Calculated properties

Compound; Space group; Method; Wavelength of the dip in reflectivity [nm]; R_min at the reflectivity dip [%]
KNi(CO3)2; R-3; r2SCAN+U; 400; 3
TaNiRhPt; I-4m2; r2SCAN; 700; 49
Ta5Rh4Pd; P4/mmm; r2SCAN; 660; 53
Fe4Rh; R-3m; r2SCAN; 470; 49
ScIrPdSn; F-43m; r2SCAN; 680; 33
MoFeNi6; P4/mmm; r2SCAN; 450; 65
Zr2Zn16Ga; R3m; r2SCAN; 530; 55
TiAgAu; P4/nmm; r2SCAN; 470; 53